Simulation summary

ordered SnPtS3.5Te0.5 (space group Cm), [001]–[010] shear strain: +5.4% by PET-MAD-S 1.6 (machine-learned potential) => lowest q = 0 optical phonon frequency ν_opt (minus sign if imaginary) 69.93 1/cm
GaAlN2 (space group P4/mmm), +1.5% uniaxial strain along [100] by PET-MAD-S 1.6+D3(BJ) (machine-learned potential) => average volume per atom 8.8 Å³/atom
BaAuNiAs2 (space group I-4m2) by AM05 => average volume per atom 20.8 Å³/atom
ordered Ta0.5Nb1.5CAs (space group P3m1) by r2SCAN meta-GGA (remark: without LO-TO splitting) => highest phonon wavenumber at q = 0 (without LO–TO splitting) 608 1/cm